{"compound": "amorphous InGaZnO4", "system": "O atom (neighbours Zn at 2.00 Å (which has 4 O), In at 2.15 Å (6 O), In at 2.16 Å (6 O), In at 2.20 Å (6 O)), defect-free, quenched sample 2, 1 eV broadening, energy scale calibrated to ZnO's measured peak", "method": "LAK with a full core hole on r2SCAN geometries", "remark": "such values missed their lab check; a learned potential made the glass", "onset of the O K-edge absorption (where the cross-section reaches 0.25 Mb) [eV]": 531.89, "centroid of the O K-edge absorption (over 528 to 548 eV) [eV]": 538.44, "peak energy of the O K-edge absorption (1st of 3 peaks) [eV]": 533.9, "peak energy of the O K-edge absorption (2nd of 3 peaks) [eV]": 537.7, "peak energy of the O K-edge absorption (3rd of 3 peaks) [eV]": 540.0}
{"compound": "amorphous SiO2 with 4.1 OH per nm²", "system": "reaction O-H* + AlEt3 → O-AlEt2* + C2H6 (AlEt3 = triethylaluminium) at a full inhibitor layer of (dimethylamino)trimethylsilane (bound by SiMe3(NMe2) + H* → SiC3H9* + C2H7N; 2.8 per nm²), 1.45 nm² cell", "method": "r2SCAN+rVV10", "remark": "one patch of a glass that a learned potential made; the slab has a lower form", "Bader charge of the reacting O atom at the transition state [e]": -1.53, "Bader charge of the reacting H atom at the transition state [e]": 0.48, "Bader charge of the reacting Al atom at the transition state [e]": 2.42, "Bader charge of the reacting C atom at the transition state [e]": -0.57}